First-principles data

Compound	Symmetry	Theory	Plasma energy [eV]	v_F,rms [×10⁵ m/s]	ρ·λ [×10⁻¹⁶ Ω m²]	Smallest principal plasma frequency [eV]	Maximum plasma energy ħω_p [eV]	Product of resistivity and electron mean free path along the most favourable axis [×10⁻¹⁶ Ω m²]
orthorhombic La4SbTeSe2	Imma	r2SCAN+rVV10	2.94	4.55	27.9	2.75	3.17	24.0
orthorhombic Fe5Si	Cmmm	r2SCAN	4.92	4.18	10.1	4.45	5.34	9.34
hexagonal ScTiGe	P-62m	r2SCAN	1.08	1.28	59.3	1.04	1.10	52.3
monoclinic Y4RhSeS2	P2/m	r2SCAN	2.86	3.41	22.1	2.45	3.16	18.3
monoclinic Sc3Cr2Mn7	C2	r2SCAN	1.03	0.92	47.3	0.84	1.18	36.2
tetragonal La3Ag2Au	P4/mmm	r2SCAN	4.82	5.86	13.0	4.44	5.01	12.3
orthorhombic La2PdCu3	Pmm2	r2SCAN	4.46	4.78	12.9	3.72	4.83	11.3
triclinic Fe7Co4Ga	P-1	r2SCAN	5.38	5.47	11.8	5.23	5.60	10.9